Calculated properties

4H-SiC, magnesium substitutional on silicon next to the carbon self-interstitial (Mg_{Si}–C_{i}), 4H polytype, -2 charge state, Si site with 4 C neighbors at 1.88–1.89 Å and C site with 4 Si neighbors at 1.88–1.90 Å / DFT (r2SCAN) (remark: such values missed their lab check) / initial-state C 1s core-level binding energy shift relative to the pristine crystal for an atom 1.1 Å from the defect center: -1.13 eV / initial-state C 1s core-level binding energy shift relative to the pristine crystal for an atom 1.4 Å from the defect center: -1.09 eV / initial-state C 1s core-level binding energy shift relative to the pristine crystal for an atom 2.3 Å from the defect center: -1.82 eV / initial-state C 1s core-level binding energy shift relative to the pristine crystal for an atom 2.6 Å from the defect center: -1.74 eV / initial-state C 1s core-level binding energy shift relative to the pristine crystal for an atom 2.7 Å from the defect center: -1.86 eV / initial-state C 1s core-level binding energy shift relative to the pristine crystal for an atom 3.1 Å from the defect center: -0.96 eV